Simulation summary

Compound & System & Method & Remark & Result \\
\hline
wurtzite AlN & Mo atom occupying an Al lattice site & DD-RSH-CAM & - & highest stable charge state 3 e; lowest charge state that is stable -2 e \\
B2 MgRh & - & RPBE + Boltzmann transport & the same calculation in r2SCAN missed its lab check & phonon contribution to the electrical resistivity at 295 K 5.00 μΩ·cm; phonon contribution to the electrical resistivity at 373 K 6.48 μΩ·cm; phonon contribution to the electrical resistivity at 673 K 12.3 μΩ·cm \\